Computed values

bare Rh(111), surface Rh atom (bonded to 9 Rh, and to Cl and Al of the adsorbate; 0.1 Å above the adsorbate-free surface's top heavy atom; one of 2 alike) beside intact adsorbed AlCl3, coverage 1.01 per nm² | r²SCAN ΔSCF on r²SCAN+rVV10 geometries (remark: its lab check passed, but had no case like this; at best metastable, as a reacted form is lower) | core-level Rh 3d5/2 binding energy (from the Fermi level, calibrated to one measured line): 307.00 eV | core-level Rh 3d5/2 binding-energy shift (relative to the substrate's own line): -0.22 eV | initial-state part of the Rh 3d5/2 shift (relative to the substrate's own line): -0.32 eV | final-state (screening) part of the Rh 3d5/2 shift (relative to the substrate's own line): 0.10 eV